DFT results

[r²SCAN+rVV10] Ge4Se3S (P-1): crystallographic density Dx = 5.04 g cm⁻³, energy above the convex hull of competing phases = 31 meV per atom, cohesion energy = 3.65 eV/atom
[DFT (r2SCAN)] Hf8In2Al2N5 (P-3m1): crystallographic density Dx = 11.21 g cm⁻³, cohesion energy = 6.37 eV/atom, density of states at the Fermi level = 0.253 per eV per atom
[hybrid DFT (HSE06)] Y₈C₃N₁₂ (P2₁/m): crystallographic density Dx = 4.47 g cm⁻³, energy above the convex hull of competing phases = 48 meV per atom
[r²SCAN+rVV10] Ag₃Ba₂C₈ (R-3m): crystallographic density Dx = 5.17 g cm⁻³, cohesion energy = 5.95 eV/atom, density of states at the Fermi level = 0.216 per eV per atom
[r²SCAN+rVV10] CdI2-type GeTe₂: crystallographic density Dx = 6.40 g cm⁻³, energy above the convex hull of competing phases = 128 meV per atom, cohesion energy = 2.94 eV/atom, density of states at the Fermi level = 0.61 per eV per atom
[DFT (r2SCAN)] SnLa₄Sb₂ (I-42d): crystallographic density Dx = 6.53 g cm⁻³, energy above the convex hull of competing phases = 5 meV per atom, cohesion energy = 4.64 eV/atom, density of states at the Fermi level = 1.02 per eV per atom
[r²SCAN+rVV10] Na2Sn2O3 (I213): crystallographic density Dx = 4.89 g cm⁻³, cohesion energy = 4.09 eV/atom
[DFT (r2SCAN)] Hg₇Pd₃ (Immm): crystallographic density Dx = 12.90 g cm⁻³, energy above the convex hull of competing phases = 18 meV per atom, cohesion energy = 1.70 eV/atom, density of states at the Fermi level = 0.38 per eV per atom